- interstitial hydrogen in amorphous indium gallium zinc oxide (In:Ga:Zn = 1:1:2), charge +1, H bonded to an O whose neighbours are Ga at 1.97 Å, Zn at 2.10 Å, Zn at 2.21 Å, next O at 2.25 Å from the H: r²SCAN (remark: a learned potential made the glass; this method's wavenumbers just missed their lab check) harmonic O-H stretching frequency 3670 cm⁻¹, R_O-H 0.971 angstrom, QTAIM charge of H 0.56 e
- amorphous WO3 with 4.1 OH per nm² (a model of tungsten's native oxide), butanethiol adsorbed, 1.46 nm² cell, gas at 10 Pa: transition-state theory on r²SCAN+rVV10 (remark: not checked against measurements; one patch of a glass that a learned potential made) log10 of the equilibrium site occupancy (fraction of sites) by the intact molecule at 250 °C, neglecting reactions -5.4